DFT results

Calculations on IrPSe (Pmn2₁, No. 31) with DFT-r2SCAN yield a theoretical density of 9.80 g cm⁻³, an energy relative to the most stable decomposition products of 48 meV atom⁻¹ and a cohesive energy of 5.06 eV atom⁻¹. In experiments on IrPSe (pyrite type, P213), the density is 10.3 g/cm³ (298 K, ordered, X-ray density). Calculations on double perovskite FeCa₂SbO₆ with DFT-r2SCAN yield a theoretical density of 5.04 g cm⁻³, an energy relative to the most stable decomposition products of -7 meV atom⁻¹ and a cohesive energy of 5.24 eV atom⁻¹. With DFT-r2SCAN, we obtain for AlZn₃Nd₄ (Im3̄m, No. 229) a theoretical density of 6.60 g cm⁻³, an energy relative to the most stable decomposition products of 22 meV atom⁻¹ and a density of states at the Fermi energy of 1.01 per eV per atom. Calculations on Pd₂UGe₂ (I4/mmm, No. 139) with DFT-r2SCAN yield a theoretical density of 10.69 g cm⁻³, an energy relative to the most stable decomposition products of -36 meV atom⁻¹, a cohesive energy of 4.88 eV atom⁻¹ and a density of states at the Fermi energy of 0.66 per eV per atom. With DFT-r2SCAN, we obtain for SnHgSr₂ (Fm3̄m, No. 225) a theoretical density of 6.28 g cm⁻³, an energy relative to the most stable decomposition products of -38 meV atom⁻¹ and a cohesive energy of 2.57 eV atom⁻¹. With DFT-r2SCAN, we obtain for yttrium fluoride (P6₃/mmc, No. 194) a theoretical density of 5.25 g cm⁻³. Measurements on YF3 (orthorhombic YF3 type, Pnma) find a density of 5.069 g/cm³ (X-ray density, X-ray diffraction). Calculations on CuTi₂C (P6₃/mmc, No. 194) with DFT-r2SCAN yield a theoretical density of 5.51 g cm⁻³, a cohesive energy of 5.68 eV atom⁻¹ and a density of states at the Fermi energy of 0.84 per eV per atom. With DFT-r2SCAN, we obtain for BiRb₃F₆ (P3̄1c, No. 163) a theoretical density of 3.94 g cm⁻³, an energy relative to the most stable decomposition products of 35 meV atom⁻¹ and a cohesive energy of 3.78 eV atom⁻¹. With DFT-r2SCAN, we obtain for CdLiGe (P6̄m2, No. 187) a theoretical density of 5.50 g cm⁻³, an energy relative to the most stable decomposition products of 13 meV atom⁻¹, a cohesive energy of 2.39 eV atom⁻¹ and a density of states at the Fermi energy of 0.16 per eV per atom. Calculations on Ag₂Y₃Li₇P₆ (P31m, No. 157) with r²SCAN+rVV10 yield a theoretical density of 4.03 g cm⁻³ and a cohesive energy of 3.92 eV atom⁻¹. With DFT-PBE, we obtain for Mo₂LuSi₂ (I4/mmm, No. 139) a theoretical density of 8.14 g cm⁻³, an energy relative to the most stable decomposition products of 172 meV atom⁻¹, a cohesive energy of 5.63 eV atom⁻¹ and a density of states at the Fermi energy of 0.91 per eV per atom. Calculations on Dy2PdPt3In2 (R3m) with DFT-PBE yield a theoretical density of 13.14 g cm⁻³, an energy relative to the most stable decomposition products of 33 meV atom⁻¹ and a density of states at the Fermi energy of 0.48 per eV per atom.